Calculated properties

Within DFT (PBEsol), α-lithium metaaluminate (+1% equibiaxial strain in (0001), other strain components zero) is found to have an E(ε) − E(0) of 2.170 meV atom⁻¹ and a mean in-plane stress (negative in compression) of 4.809 GPa.